DFT results

| formula | space group | case | functional | remark | strain normal to the (0001) plane [%] |
|---|---|---|---|---|---|
| barium tin fluoride (BaSnF6) | R-3, rhombohedral | biaxially strained by -0.75% in the (0001) plane | DFT-r2SCAN | - | 0.212 |
| Au3Ag4In5 | P3m1 | +0.5% biaxial strain in the (0001) plane | PBE+D3(BJ) | - | -0.639 |
| scandium niobium carbide (ScNbC2) | R-3m, rhombohedral | biaxially strained by +0.5% in the (0001) plane | DFT-PBE | - | -0.290 |
| La2NiZnS6 | R-3 | +2% biaxial strain in the (0001) plane | DFT-PBE | - | -2.317 |
| CdZnS2 | P3m1 | +2.4% biaxial strain in the (0001) plane | DFT-PBE | - | -1.627 |
| SnSi2C3 | P3m1, trigonal | biaxially strained by -1% in the (0001) plane | DFT-PBE | - | 0.225 |
| W-Mo compound WMo2 | P-3m1, trigonal | biaxially strained by +3.6% in the (0001) plane | DFT-r2SCAN | - | -2.854 |
| zirconium tantalum carbide (ZrTa6C7) | R-3m, rhombohedral | biaxially strained by -1.5% in the (0001) plane | DFT-PBEsol | - | 1.078 |
| rubidium lanthanum sulfide (RbLaS2) | R-3m, rhombohedral | biaxially strained by +1% in the (0001) plane | DFT-PBE | - | -0.726 |
| ZnNi3O4 | R-3m | +2% biaxial strain in the (0001) plane | DFT-PBEsol | - | -2.350 |
| Ru-Au compound RuAu4 | R-3m, rhombohedral | biaxially strained by +0.75% in the (0001) plane | DFT-PBE | - | -0.891 |
| ordered Cd0.2Hg0.2Zn0.6S | R3m, rhombohedral | biaxially strained by -1.6% in the (0001) plane | DFT-r2SCAN | - | 1.150 |
| ordered Cd0.5Hg0.5S0.5Te0.5 | P3m1, trigonal | biaxially strained by -0.8% in the (0001) plane | DFT-PBEsol | - | 0.658 |
| Cd2FeClBr5 | P3m1, trigonal | biaxially strained by -1.5% in the (0001) plane | rVV10 | - | 1.379 |
| Ru-Ni compound RuNi | R-3m, rhombohedral | biaxially strained by -0.8% in the (0001) plane | DFT (LDA) | doubtful | 0.486 |
| hexagonal BN | - | biaxially strained by +0.75% in the (0001) plane | rev-vdW-DF2 | - | 0.129 |